First-principles data

| Crystal | Case | Functional | Remark | Removal energy (at the easiest site found, with any ligands taken from the surface) [eV] |
|---|---|---|---|---|
| cubic TaN(100) + 15.6 F/nm² (adsorbed on the bare surface) | removal of one surface atom as NF3(g), lateral cell area of 0.77 nm² | rev-vdW-DF2//r²SCAN+rVV10 | not checked against measurements; a rebuilt layer, which a real surface needn't reach; an upper bound; its electronic state is in doubt; r2SCAN+rVV10's magnetism here may be an artefact; the slab may be too thin; the starting surface has a lower form | 15.14 |
| SrO-terminated tetragonal SrTiO3(001), hydroxylated and reconstructed, with bridging OH (two Sr each) and lattice OH, plus 6.6 adsorbed HF per nm² | removal of one surface atom as TiF4(g), lateral cell area of 1.21 nm² | r²SCAN+rVV10 | not checked against measurements; a rebuilt layer, which a real surface needn't reach; an upper bound | 6.99 |